Calculated properties

formula & case & method & remark & electronic dielectric constant in the basal plane & high-frequency relative permittivity ε∞ along c \\
\hline
AlN (wurtzite), Ca content 12.5% and Sn content 12.5% of cation sites & stress-free, one quasi-random Al36Ca6Sn6N48 cell & r²SCAN+rVV10 & this method missed its lab check & 4.76 & 4.95 \\